formula & system & functional & remark & result \\
\hline
amorphous mixed oxide of indium, gallium and zinc in the atomic proportions 1:4:1 & O vacancy (charge +1; the missing O was bonded to 1 In, 2 Ga and 1 Zn; nearest metals In at 2.1 Å, Ga at 2.4 Å, Zn at 2.6 Å, Ga at 2.8 Å and Zn at 3.2 Å) & HSE06 on r²SCAN geometries & not checked against measurements; a learned potential made the glass; this form is never the stable one in HSE06 & standard deviation of the whole ESR pattern from In, Ga and H hyperfine splittings 404.5 mT; standard deviation of the whole ESR pattern from In, Ga and H hyperfine splittings (without the nucleus that adds most) 17.4 mT; participation ratio of the spin (as a share of a cell of about 170 atoms) 0.032 \\
amorphous In-Ga oxide (In:Ga = 1:5) & interstitial H (charge 0; with a neutral H atom or a hole on O) & HSE06 on r²SCAN geometries & not checked against measurements; a learned potential made the glass; such forms are almost never the stable ones; most sites aren't minima in HSE06 & standard deviation of the whole ESR pattern from In, Ga and H hyperfine splittings (mean over 5 sites) 23.3 mT; standard deviation of the whole ESR pattern from In, Ga and H hyperfine splittings (lowest of 5 sites) 21.0 mT; standard deviation of the whole ESR pattern from In, Ga and H hyperfine splittings (highest of 5 sites) 24.7 mT; scatter (1σ) of the standard deviation of the whole ESR pattern from In, Ga and H hyperfine splittings (over 5 sites) 1.5 mT \\
amorphous mixed oxide of indium, gallium and zinc in the atomic proportions 1:2:1 & O vacancy (charge +1) & HSE06 on r²SCAN geometries & not checked against measurements; a learned potential made the glass; such forms are almost never the stable ones; some sites may ionize in a larger cell; some sites aren't minima in HSE06 & standard deviation of the whole ESR pattern from In, Ga and H hyperfine splittings (mean over 33 sites) 202.6 mT; standard deviation of the whole ESR pattern from In, Ga and H hyperfine splittings (lowest of 33 sites) 19.4 mT; standard deviation of the whole ESR pattern from In, Ga and H hyperfine splittings (highest of 33 sites) 773.8 mT; scatter (1σ) of the standard deviation of the whole ESR pattern from In, Ga and H hyperfine splittings (over 33 sites) 197.6 mT \\
amorphous indium-gallium oxide (1:2 In:Ga) & O vacancy (charge +1; the missing O was bonded to 1 In and 3 Ga; nearest metals Ga at 1.8 Å, Ga at 1.8 Å, Ga at 2.3 Å, In at 2.8 Å and Ga at 3.1 Å) & LAK on r²SCAN geometries & not checked against measurements; a learned potential made the glass; this form is never the stable one in HSE06 & standard deviation of the whole ESR pattern from In, Ga and H hyperfine splittings 89.1 mT; standard deviation of the whole ESR pattern from In, Ga and H hyperfine splittings (without the nucleus that adds most) 17.1 mT; participation ratio of the spin (as a share of a cell of about 180 atoms) 0.036 \\
amorphous form of Ga₂O₃ & O vacancy (charge +1; the missing O was bonded to 3 Ga; nearest metals Ga at 1.6 Å, Ga at 2.8 Å, Ga at 2.9 Å, Ga at 3.2 Å and Ga at 3.3 Å) & r²SCAN & not checked against measurements; a learned potential made the glass; this form is never the stable one in HSE06 & standard deviation of the whole ESR pattern from In, Ga and H hyperfine splittings 208.1 mT; standard deviation of the whole ESR pattern from In, Ga and H hyperfine splittings (without the nucleus that adds most) 7.0 mT; participation ratio of the spin (as a share of a cell of about 180 atoms) 0.018 \\
amorphous mixed oxide of indium, gallium and zinc in the atomic proportions 3:1:1 & O vacancy holding one H (charge 0; as H on metal; the missing O was bonded to 2 In, 1 Ga and 1 Zn; nearest metals In at 2.0 Å, In at 2.1 Å, In at 2.5 Å, Zn at 2.6 Å and Ga at 3.2 Å) & LAK on r²SCAN geometries & not checked against measurements; a learned potential made the glass; this form is never the stable one in HSE06 & standard deviation of the whole ESR pattern from In, Ga and H hyperfine splittings 280.1 mT; standard deviation of the whole ESR pattern from In, Ga and H hyperfine splittings (without the nucleus that adds most) 129.6 mT; participation ratio of the spin (as a share of a cell of about 170 atoms) 0.053 \\
amorphous mixed oxide of indium, gallium and zinc in the atomic proportions 3:2:1 & interstitial H (charge 0; as H on metal; nearest metals Zn at 1.7 Å, Zn at 2.3 Å, Ga at 2.9 Å, Ga at 3.2 Å and Ga at 3.3 Å) & HSE06 on r²SCAN geometries & not checked against measurements; a learned potential made the glass; the structure isn't a minimum in HSE06; this form is never the stable one in HSE06 & standard deviation of the whole ESR pattern from In, Ga and H hyperfine splittings 16.8 mT; standard deviation of the whole ESR pattern from In, Ga and H hyperfine splittings (without the nucleus that adds most) 3.9 mT; participation ratio of the spin (as a share of a cell of about 170 atoms) 0.032 \\
amorphous indium-zinc oxide (1:5 In:Zn) & O vacancy holding one H (charge 0; as H on metal; the missing O was bonded to 2 In and 1 Zn; nearest metals In at 2.3 Å, Zn at 2.5 Å, Zn at 2.6 Å, In at 2.7 Å and In at 2.8 Å) & r²SCAN & not checked against measurements; a learned potential made the glass; the structure isn't a minimum in HSE06; this form is never the stable one in HSE06 & standard deviation of the whole ESR pattern from In, Ga and H hyperfine splittings 243.2 mT; standard deviation of the whole ESR pattern from In, Ga and H hyperfine splittings (without the nucleus that adds most) 9.9 mT; participation ratio of the spin (as a share of a cell of about 150 atoms) 0.057 \\
amorphous indium-zinc oxide (1:3 In:Zn) & interstitial H (charge 0; with a neutral H atom or a hole on O) & r²SCAN & not checked against measurements; a learned potential made the glass; such forms are almost never the stable ones; some sites aren't minima in HSE06; most sites ionize in HSE06 & standard deviation of the whole ESR pattern from In, Ga and H hyperfine splittings (mean over 11 sites) 15.1 mT; standard deviation of the whole ESR pattern from In, Ga and H hyperfine splittings (lowest of 11 sites) 9.0 mT; standard deviation of the whole ESR pattern from In, Ga and H hyperfine splittings (highest of 11 sites) 20.0 mT; scatter (1σ) of the standard deviation of the whole ESR pattern from In, Ga and H hyperfine splittings (over 11 sites) 3.2 mT \\
non-crystalline InGaZnO₄ formed by cooling at 3 kelvin per picosecond & interstitial H (charge 0; as H on metal; nearest metals Zn at 1.7 Å, Ga at 2.1 Å, Ga at 2.6 Å, In at 2.9 Å and In at 3.3 Å) & r²SCAN & not checked against measurements; a learned potential made the glass; the structure isn't a minimum in HSE06; this form is never the stable one in HSE06 & standard deviation of the whole ESR pattern from In, Ga and H hyperfine splittings 16.0 mT; standard deviation of the whole ESR pattern from In, Ga and H hyperfine splittings (without the nucleus that adds most) 6.9 mT; participation ratio of the spin (as a share of a cell of about 170 atoms) 0.043 \\
amorphous mixed oxide of indium, gallium and zinc in the atomic proportions 5:1:6 & O vacancy (charge +1; the missing O was bonded to 1 In, 1 Ga and 2 Zn; nearest metals Ga at 1.9 Å, In at 2.0 Å, Zn at 2.0 Å, Zn at 2.8 Å and Zn at 2.9 Å) & LAK on r²SCAN geometries & not checked against measurements; a learned potential made the glass; it may ionize in a larger cell; this form is never the stable one in HSE06 & standard deviation of the whole ESR pattern from In, Ga and H hyperfine splittings 238.6 mT; standard deviation of the whole ESR pattern from In, Ga and H hyperfine splittings (without the nucleus that adds most) 16.8 mT; participation ratio of the spin (as a share of a cell of about 160 atoms) 0.063 \\
amorphous form of In₂O₃ & O vacancy (charge +1) & HSE06 on r²SCAN geometries & not checked against measurements; a learned potential made the glass; such forms are almost never the stable ones; most sites may ionize in a larger cell & standard deviation of the whole ESR pattern from In, Ga and H hyperfine splittings (mean over 6 sites) 292.5 mT; standard deviation of the whole ESR pattern from In, Ga and H hyperfine splittings (lowest of 6 sites) 216.1 mT; standard deviation of the whole ESR pattern from In, Ga and H hyperfine splittings (highest of 6 sites) 386.5 mT; scatter (1σ) of the standard deviation of the whole ESR pattern from In, Ga and H hyperfine splittings (over 6 sites) 71.3 mT \\
amorphous mixed oxide of indium, gallium and zinc in the atomic proportions 1:1:2 & interstitial H (charge 0; as H on metal; nearest metals Zn at 1.7 Å, In at 2.2 Å, Zn at 2.4 Å, Zn at 2.6 Å and Zn at 3.2 Å) & r²SCAN & not checked against measurements; a learned potential made the glass; the structure isn't a minimum in HSE06; this form is never the stable one in HSE06 & standard deviation of the whole ESR pattern from In, Ga and H hyperfine splittings 21.0 mT; standard deviation of the whole ESR pattern from In, Ga and H hyperfine splittings (without the nucleus that adds most) 13.6 mT; participation ratio of the spin (as a share of a cell of about 160 atoms) 0.048 \\
amorphous In-Ga-Zn oxide (In:Ga:Zn = 1:3:2) & O vacancy holding one H (charge 0; as H on metal; the missing O was bonded to 2 Ga and 1 Zn; nearest metals Ga at 1.7 Å, Ga at 1.8 Å, Zn at 2.0 Å, Ga at 3.5 Å and Zn at 3.6 Å) & r²SCAN & not checked against measurements; a learned potential made the glass; this form is never the stable one in HSE06 & standard deviation of the whole ESR pattern from In, Ga and H hyperfine splittings 116.5 mT; standard deviation of the whole ESR pattern from In, Ga and H hyperfine splittings (without the nucleus that adds most) 10.0 mT; participation ratio of the spin (as a share of a cell of about 170 atoms) 0.026 \\
amorphous In-Ga oxide (In:Ga = 1:1) & O vacancy (charge +1; the missing O was bonded to 2 In and 1 Ga; nearest metals In at 1.9 Å, In at 2.0 Å, Ga at 2.3 Å, Ga at 3.6 Å and Ga at 3.6 Å) & r²SCAN & not checked against measurements; a learned potential made the glass; this form is never the stable one in HSE06 & standard deviation of the whole ESR pattern from In, Ga and H hyperfine splittings 375.8 mT; standard deviation of the whole ESR pattern from In, Ga and H hyperfine splittings (without the nucleus that adds most) 101.6 mT; participation ratio of the spin (as a share of a cell of about 180 atoms) 0.048 \\
amorphous gallium-zinc oxide (1:5 Ga:Zn) & O vacancy (charge +1; the missing O was bonded to 2 Ga and 1 Zn; nearest metals Ga at 1.6 Å, Zn at 1.8 Å, Ga at 2.1 Å, Zn at 3.4 Å and Zn at 3.4 Å) & r²SCAN & not checked against measurements; a learned potential made the glass; this form is never the stable one in HSE06 & standard deviation of the whole ESR pattern from In, Ga and H hyperfine splittings 65.1 mT; standard deviation of the whole ESR pattern from In, Ga and H hyperfine splittings (without the nucleus that adds most) 1.2 mT; participation ratio of the spin (as a share of a cell of about 150 atoms) 0.054 \\
amorphous mixed oxide of indium, gallium and zinc in the atomic proportions 2:1:1 & O vacancy (charge +1; the missing O was bonded to 3 In and 1 Ga; nearest metals In at 1.9 Å, Ga at 2.2 Å, In at 2.7 Å, In at 3.4 Å and In at 3.6 Å) & r²SCAN & not checked against measurements; a learned potential made the glass; this form is never the stable one in HSE06 & standard deviation of the whole ESR pattern from In, Ga and H hyperfine splittings 205.0 mT; standard deviation of the whole ESR pattern from In, Ga and H hyperfine splittings (without the nucleus that adds most) 28.1 mT; participation ratio of the spin (as a share of a cell of about 170 atoms) 0.057 \\
amorphous indium-gallium oxide (3:1 In:Ga) & O vacancy (charge +1) & LAK on r²SCAN geometries & not checked against measurements; a learned potential made the glass; such forms are almost never the stable ones; most sites may ionize in a larger cell & standard deviation of the whole ESR pattern from In, Ga and H hyperfine splittings (mean over 15 sites) 156.1 mT; standard deviation of the whole ESR pattern from In, Ga and H hyperfine splittings (lowest of 15 sites) 56.6 mT; standard deviation of the whole ESR pattern from In, Ga and H hyperfine splittings (highest of 15 sites) 583.3 mT; scatter (1σ) of the standard deviation of the whole ESR pattern from In, Ga and H hyperfine splittings (over 15 sites) 137.0 mT \\
amorphous indium-zinc oxide (1:2 In:Zn) & interstitial H (charge 0; as H on metal; nearest metals Zn at 1.7 Å, In at 2.2 Å, Zn at 2.3 Å, Zn at 2.7 Å and In at 3.2 Å) & r²SCAN & not checked against measurements; a learned potential made the glass; the structure isn't a minimum in HSE06; this form is never the stable one in HSE06 & standard deviation of the whole ESR pattern from In, Ga and H hyperfine splittings 21.7 mT; standard deviation of the whole ESR pattern from In, Ga and H hyperfine splittings (without the nucleus that adds most) 15.1 mT; participation ratio of the spin (as a share of a cell of about 160 atoms) 0.059 \\
amorphous gallium-zinc oxide (2:1 Ga:Zn) & O vacancy (charge +1; the missing O was bonded to 3 Ga; nearest metals Ga at 1.7 Å, Ga at 2.4 Å, Zn at 3.3 Å, Zn at 3.4 Å and Ga at 3.5 Å) & HSE06 on r²SCAN geometries & not checked against measurements; a learned potential made the glass; this form is never the stable one in HSE06 & standard deviation of the whole ESR pattern from In, Ga and H hyperfine splittings 132.3 mT; standard deviation of the whole ESR pattern from In, Ga and H hyperfine splittings (without the nucleus that adds most) 3.7 mT; participation ratio of the spin (as a share of a cell of about 170 atoms) 0.023 \\
amorphous gallium-zinc oxide (1:2 Ga:Zn) & O vacancy (charge +1; the missing O was bonded to 4 Zn; nearest metals Zn at 1.8 Å, Zn at 2.4 Å, Zn at 2.5 Å, Zn at 2.5 Å and Ga at 3.2 Å) & r²SCAN & not checked against measurements; a learned potential made the glass; this form is never the stable one in HSE06 & standard deviation of the whole ESR pattern from In, Ga and H hyperfine splittings 2.5 mT; standard deviation of the whole ESR pattern from In, Ga and H hyperfine splittings (without the nucleus that adds most) 2.0 mT; participation ratio of the spin (as a share of a cell of about 160 atoms) 0.053 \\
amorphous indium-zinc oxide (2:1 In:Zn) & O vacancy (charge +1; the missing O was bonded to 4 In; nearest metals In at 2.0 Å, In at 2.3 Å, In at 2.4 Å, In at 2.8 Å and Zn at 3.7 Å) & HSE06 on r²SCAN geometries & not checked against measurements; a learned potential made the glass; the structure isn't a minimum in HSE06; it may ionize in a larger cell; this form is never the stable one in HSE06 & standard deviation of the whole ESR pattern from In, Ga and H hyperfine splittings 428.4 mT; standard deviation of the whole ESR pattern from In, Ga and H hyperfine splittings (without the nucleus that adds most) 17.3 mT; participation ratio of the spin (as a share of a cell of about 170 atoms) 0.029 \\
amorphous mixed oxide of indium, gallium and zinc in the atomic proportions 3:1:2 & interstitial H (charge 0; as H on metal; nearest metals Zn at 1.8 Å, In at 2.3 Å, In at 2.8 Å, Zn at 3.0 Å and Ga at 3.1 Å) & LAK on r²SCAN geometries & not checked against measurements; a learned potential made the glass; the structure isn't a minimum in HSE06; this form is never the stable one in HSE06 & standard deviation of the whole ESR pattern from In, Ga and H hyperfine splittings 24.2 mT; standard deviation of the whole ESR pattern from In, Ga and H hyperfine splittings (without the nucleus that adds most) 16.0 mT; participation ratio of the spin (as a share of a cell of about 170 atoms) 0.029 \\
amorphous gallium-zinc oxide (5:1 Ga:Zn) & O vacancy holding one H (charge 0; as H on metal; the missing O was bonded to 3 Ga; nearest metals Ga at 1.8 Å, Ga at 1.9 Å, Ga at 2.8 Å, Ga at 2.9 Å and Zn at 3.4 Å) & LAK on r²SCAN geometries & not checked against measurements; a learned potential made the glass; the structure isn't a minimum in HSE06; this form is never the stable one in HSE06 & standard deviation of the whole ESR pattern from In, Ga and H hyperfine splittings 77.9 mT; standard deviation of the whole ESR pattern from In, Ga and H hyperfine splittings (without the nucleus that adds most) 14.3 mT; participation ratio of the spin (as a share of a cell of about 170 atoms) 0.043 \\